formula & system & functional & remark & decimal log of the ratio of uptake rates on TiN(100) and on Si3N4 at 250 °C \\
\hline
bare TiN(100) versus amorphous Si3N4 with 4.3 NH2 and 4.3 NH per nm² & initial uptake of tricarbonyl(1,3-cyclohexadiene)ruthenium after the inhibitor bis(dimethylamino)dimethylsilane (100 Pa; a layer with a one-molecule gap in each cell wherever it stays), precursor at 10 Pa & transition-state theory on optB88-vdW//r2SCAN+rVV10 (no better than guessing on published processes) & r2SCAN+rVV10 missed its lab check on sticking probabilities; first steps on ideal surfaces, not a film's selectivity; one patch of a glass that a learned potential made; the slab has a lower form; this approach missed its lab check on selectivity; uptake on TiN(100) is rough & 9.0 \\